Simulation summary

We ran HSE06+D3(BJ) on S-on-O substitution near the interface between an amorphous HfO$_{2}$ overlayer and a MoS$_{2}$ monolayer (z = 5.5 Å into a-HfO$_{2}$ (z = 0 at interface 2), bonding neighbors: 3 Hf) (remark: one site in one model; a metastable level; not converged with the cell's size; its depth differs with its charge; this method missed its lab check; includes rebonding) and found that its mass-weighted displacement ΔQ between the charge states (+4/+3) is 15.8 amu^½ Å.
We ran r2SCAN meta-GGA on a Cu substitutional on Sc ($\mathrm{Cu_{Sc}}$) in ScAl (space group Pm$\bar{3}$m) and found that its Bader charge of Cu is -1.17 e, its magnetic moment of Cu is 0 μB, its relaxation volume is -9.0 Å³, its shortest Cu-Al distance is 2.64 Å and its shortest Cu-Sc distance is 3.41 Å.
When interstitial P in beta-Ga2O3 (space group C2/m) (charge +5) is calculated with DFT (PBEsol) (remark: rough, as a distortion around the defect is nearly unstable), the on-site force constant of P (softest direction) is 52.6 eV/Å², the on-site force constant of P (intermediate direction) is 54.4 eV/Å² and the on-site force constant of P (stiffest direction) is 61.3 eV/Å².
When La on Hf's site next to Y on Hf's site in HfZrO4 (space group Pc) (an ordered alloy, in its lowest form at each charge) is calculated with HSE06 hybrid DFT (remark: not checked against measurements), the lowest principal value of the elastic dipole (positive if it expands the crystal) (charge 0) is 23.2 eV, the middle principal value of the elastic dipole (positive if it expands the crystal) (charge 0) is 26.5 eV and the highest principal value of the elastic dipole (positive if it expands the crystal) (charge 0) is 31.4 eV.
When an F atom (in F2S; bonded to S; one of 2 alike) of reacted SF4 (split into F2S (on Si) and 2 × F (on Si)) on (2×1)-reconstructed Si(100) surface with each dimer atom capped by one H (surface concentration Γ = 0.85 nm⁻²) is calculated with PBEsol ΔSCF on r2SCAN+rVV10 geometries (remark: not checked against measurements; other products may be lower), the core-level F 1s binding-energy shift (relative to F bonded to S in gaseous SF4, a mean over 4 such atoms) is -4.59 eV.
We ran r2SCAN with semicore states on a Ga atom (bonded to 4 O at 1.83 to 1.95 Å) in amorphous In-Ga oxide (In:Ga = 1:5) (defect-free, quenched sample 7) (remark: such values missed their lab check; a learned potential made the glass) and found that its quadrupole coupling C_Q of ⁷¹Ga is 27.8 MHz.
We ran DFT (PBEsol) on the band of the C-H stretch of CH3 bonded to N (the 2nd highest in wavenumber of 3 such; one mode per cell) at the reacting site before the step NMe2* + H* → HNMe2 (earlier: HNMe2 dissociates at a bond to H) on bare Ir(111) (1.0 nm² cell) (remark: such values missed their lab check in r2SCAN+rVV10) and found that its harmonic wavenumber is 2722 cm-1.
We ran HSE06 on r2SCAN geometries on an In atom (bonded to 6 O; 2.65 Å from the defect) (the lower in coupling of 2 such) at interstitial H (charge -1; as a hydroxyl; nearest metals Zn at 2.4 Å, In at 2.6 Å, In at 2.6 Å, In at 2.7 Å and In at 2.9 Å) in a-InZnO (In:Zn = 5:1) (remark: such values missed their lab check, which had only other elements; a learned potential made the glass; metals trap two of the electrons, and in HSE06 such forms are almost never as stable as charge +1; includes a lasting rearrangement of the glass) and found that its quadrupole coupling C_Q of ¹¹⁵In is -220 MHz.
When the reaction Si-Si + H2S → Si-SH + H-Si of one molecule with one Si-Si bond in a-Si:H with 10 at.% H (H$_{12}$Si$_{108}$ model) (at one 2.39 Å bond picked for a low transition state, with the attacked Si bonded to 4 Si, and the leaving Si to 4 Si at angles of 94°, 120° and 124° to the bond, at the transition state) is calculated with r2SCAN+rVV10 (remark: a learned potential made the glass; other bonds change too), the Bader charge of the attacked Si is 0.52 e, the Bader charge of the leaving Si is -0.01 e, the Bader charge of the molecule's S is -0.34 e and the Bader charge of the transferred H is -0.36 e.
We ran ωB97X-D3(BJ) on the reactant adduct in the vapor-phase protolysis step WBr₅ + CH₃CH₂OH → W(CH₃CH₂O)Br₄ + HBr (doublet) and found that its H-Br distance (bond that the reaction forms) is 2.61 Å and its H-Br Mayer bond order (bond that the reaction forms) is 0.00.
When an F atom (in F5Mo; bonded to Mo, and to Zn of the surface; F-Mo 2.09 Å, F-surface Zn 1.91 Å) of reacted MoF6 (split into F5MoO (with O from the slab, on Zn) and F (on Zn)) on fluorinated hexagonal (wurtzite) ZnO(10$\bar{1}$0) with a surface F density of 11.9 nm⁻² (surface concentration Γ = 0.75 nm⁻²) is calculated with r2SCAN ΔSCF on r2SCAN+rVV10 geometries (remark: its lab check passed, but had no case like this; the surface is metastable, as it has a lower form; other products may be lower), the core-level F 1s binding energy (from the vacuum level of the adsorbate-free surface, calibrated to one measured line) is 691.42 eV.
We ran HISS on an O vacancy in amorphous In-Mg-Zn oxide (In:Mg:Zn = 3:1:2) (remark: a learned potential made the glass; leaves out levels buried in the valence band; some of its traps are shallow in r2SCAN, and may ionise in a larger cell) and found that its standard deviation over sites of the filled Kohn-Sham defect level (charge 0) is 0.43 eV.
We ran r2SCAN on r2SCAN+rVV10 geometries on a C atom (in C12H30N4W; bonded to 3 H and C; one of 6 alike) of reacted W(NtBu)2(NMe2)2 (split into C10H24N3W (on N and Ta) and C2H6N (on Ta)) on bare cubic TaN(100), distorted (coverage 0.65 per nm²) (remark: the thin slab distorts; the surface is metastable, as it has a lower form; other products may be lower; the hole is probably overscreened in this small cell) and found that its Bader charge of C (with the core hole, counting its charge) is -1.13 e and its adsorbate's gain of Bader electrons with the core hole (which overstates the charge transfer) is 0.51.
When the reaction Al(C2H5)(EtCp)* → Al(EtCp)* + C2H5* on Al-terminated Ni2Al3(10-11) is calculated with r2SCAN+rVV10//rev-vdW-DF2 (remark: this method puts whole depositions too far uphill; an adsorbate's ring lies on the surface, and has nearly left its metal), the reaction energy (each species adsorbed separately) is -0.18 eV.
When an O atom (bonded to 1 In and 3 Zn; 2.58 Å from the defect) at an O vacancy (charge 0; the missing O was bonded to 4 Zn; nearest metals Zn at 1.4 Å, Zn at 1.6 Å, Zn at 1.7 Å, Zn at 2.3 Å and Zn at 3.1 Å) in amorphous In-Zn oxide (In:Zn = 1:2) is calculated with r2SCAN meta-GGA (remark: such values missed their lab check; a learned potential made the glass), the quadrupole coupling C_Q of ¹⁷O is -3.98 MHz and the field-gradient asymmetry η is 0.65.
When the As interstitial ($\mathrm{As_{i}}$) in monoclinic HfO$_{2}$ (net charge +3 per defect, number density 1 x 10^20/cm^3, scattering by free charge carriers excluded) is calculated with PBEsol (partly with r2SCAN force constants) + T-matrix and Boltzmann transport (remark: the same calculation in r2SCAN missed its lab check on dopants that give free carriers; the defect's scattering is probably a little low; the host's anharmonic force constants fit less well than usual), the mean phonon-defect scattering rate from the force-constant change alone (1.5 THz) is 8.1 ns⁻¹, the mean phonon-defect scattering rate from the force-constant change alone (2 THz) is 34 ns⁻¹, the mean phonon-defect scattering rate from the force-constant change alone (3 THz) is 120 ns⁻¹, the mean phonon-defect scattering rate from the force-constant change alone (4 THz) is 150 ns⁻¹, the mean phonon-defect scattering rate from the force-constant change alone (6 THz) is 160 ns⁻¹ and the mean phonon-defect scattering rate from the force-constant change alone (8 THz) is 190 ns⁻¹.